[r2SCAN ΔSCF on r2SCAN+rVV10 geometries] bare α-Al2O3(0001), surface Al atom (bonded to 3 O, and to P of the adsorbate; 0.2 Å above the adsorbate-free surface's top heavy atom) beside intact adsorbed PCl3, coverage 0.73 per nm² (remark: its lab check passed, but had no case like this; at best metastable, as a reacted form is lower): core-level Al 2p3/2 binding-energy shift (relative to the substrate's own line) = -0.27 eV, initial-state part of the Al 2p3/2 shift (relative to the substrate's own line) = -0.42 eV, final-state (screening) part of the Al 2p3/2 shift (relative to the substrate's own line) = 0.15 eV